O at the (3 -4 0)/(2 -11 10) Σ75 asymmetric GB (52.2°) of fcc Ir, lowest arrangement found, 1.8 solute atoms per nm² by r²SCAN (remark: not checked against measurements; the solute changed the boundary's structure) -> Ē_seg per solute atom from the most stable bulk Ir site, negative if bound -2.11 eV